Calculated properties

| compound | space group | case | method | result |
|---|---|---|---|---|
| L12 TiIr3 | No. 221 | biaxially strained by +2% in the (111) plane | optB88-vdW | near-Fermi-level density of states (DOS, window half-width ≈ 0.2 eV) 0.731 states/eV per atom; mean Fermi velocity ⟨vF⟩ 4.616 10⁵ m/s |
| LaZrCo2Pb2 | No. 164 | - | HSE06 | near-Fermi-level density of states (DOS, window half-width ≈ 0.2 eV) 0.533 states/eV per atom |
| Rh2PdZn3 | No. 123 | under 8 GPa | PBEsol | near-Fermi-level density of states (DOS, window half-width ≈ 0.2 eV) 0.391 states/eV per atom |
| WMnFeAl | No. 216 | - | r2SCAN+rVV10 | near-Fermi-level density of states (DOS, window half-width ≈ 0.2 eV) 0.142 states/eV per atom |
| Sr2NiCuSb2 | P-6m2 | -1.2% biaxial strain in the (0001) plane | HSE06 | near-Fermi-level density of states (DOS, window half-width ≈ 0.2 eV) 0.204 states/eV per atom; strain-induced change in total energy 3.709 meV/atom; mean in-plane stress (negative in compression) -1.973 GPa |
| VP2 | C2/m | -1.6% uniaxial strain along [001] | r2SCAN+D3(BJ) | near-Fermi-level density of states (DOS, window half-width ≈ 0.2 eV) 0.120 states/eV per atom; strain-induced change in total energy 3.653 meV/atom; stress along the uniaxial loading direction (positive for tension) -5.572 GPa |
| Au2Nb3 | No. 139 | under 3 GPa | rVV10 | near-Fermi-level density of states (DOS, window half-width ≈ 0.2 eV) 0.968 states/eV per atom |
| BaLaTi2O5 | No. 123 | - | PBEsol | near-Fermi-level density of states (DOS, window half-width ≈ 0.2 eV) 0.367 states/eV per atom; G_VRH 89.23 GPa; Young's modulus (Voigt–Reuss–Hill average) 226.3 GPa; c11 338.4 GPa; c12 129.6 GPa; c13 92.62 GPa |
| SrAg2Al | No. 166 | - | r2SCAN | near-Fermi-level density of states (DOS, window half-width ≈ 0.2 eV) 0.462 states/eV per atom; mean Fermi velocity ⟨vF⟩ 7.478 10⁵ m/s; intraband plasma frequency ωp (isotropic average) 6.039 eV; ħω_p,ab 7.075 eV; direction-averaged ρλ 12.52 10⁻¹⁶ Ω m²; ρλ figure of merit for basal-plane transport 9.491 10⁻¹⁶ Ω m² |
| SrLaZnIn | No. 216 | - | sX-LDA | near-Fermi-level density of states (DOS, window half-width ≈ 0.2 eV) 0.618 states/eV per atom; mean Fermi velocity ⟨vF⟩ 3.820 10⁵ m/s |
| IrAg2CuAl4 | No. 156 | -1.6% [11-20] uniaxial strain | HSE06 | near-Fermi-level density of states (DOS, window half-width ≈ 0.2 eV) 0.182 states/eV per atom; strain-induced change in total energy 1.729 meV/atom; stress along the uniaxial loading direction (positive for tension) -1.941 GPa |
| GeSiC | No. 156 | under 6 GPa | GFN1-xTB (tight binding) | near-Fermi-level density of states (DOS, window half-width ≈ 0.2 eV) 0.212 states/eV per atom |